First-principles data

| formula | symmetry | system | theory | remark | result | expt. |
|---|---|---|---|---|---|---|
| ordered MoS₀.₅Se₁.₅ | - | 2D slab, uniaxially strained by +2% along a shortest lattice vector | SevenNet-0 (machine-learned potential) | without LO-TO splitting | highest optical phonon frequency at Γ 382 cm⁻¹ | - |
| Ga1 In1 O3 | R-3c, rhombohedral | - | HSE06 | - | calculated E_g (direct) 3.147 eV | Ga1 In1 O3 (β-Ga2O3 type, C2/m): band gap = 3.3 eV (approximate) |
| Ag1 Pb1 Sc4 | P-6m2, hexagonal | - | PBEsol | - | theoretical density 6.267 g/cm^3; mean NN distance 2.916 Å; unit-cell edge length a 4.947 Å; lattice constant c 6.188 Å; average nearest-neighbor distance at the 11-coordinate Ag site 3.105 Å | - |
| ordered Mg₀.₅Zn₀.₅O | R-3m, rhombohedral | - | PBEsol | - | calculated band gap 2.55 eV | Mg0.5Zn0.5O (alloy): band gap = 4.5 eV (film) |